Simulation summary

arsenic in P3̄m1, no. 164, two-dimensional crystal, thickness 1 layer
functional: HSE06+D3(BJ)
ionisation energy: 5.91 eV

Ba2GaSnAs in P21/m, (100) surface, 22.6 Å film
functional: r2SCAN meta-GGA
ionisation energy: 2.88 eV

UO3 in P212121, (100) surface, 7.8 Å film
functional: HISS
ionisation energy: 8.73 eV

InBiSb₂Te₆ in Pm, no. 6, two-dimensional crystal, N = 2 layers
functional: r2SCAN+rVV10
remark: doubtful
ionisation energy: 5.05 eV

In2Al2P3As in P3m1, (11-20) surface, 10.1 Å film
functional: DFT-LDA
ionisation energy: 5.56 eV

Cd2Hg2ZnTe5 in I-4m2, (100) surface, 6.8 Å film
functional: HSE06 hybrid DFT
ionisation energy: 5.38 eV

AuNa₂RbO₂ in Pnnm, no. 58, (100)-oriented surface, thickness t = 11.2 Å
functional: HSE06 hybrid DFT
ionisation energy: 4.03 eV

Ag₂MgSiS₄ in I4̄2m, no. 121, (100)-oriented surface, thickness t = 13.7 Å
functional: DFT-LDA
ionisation energy: 6.29 eV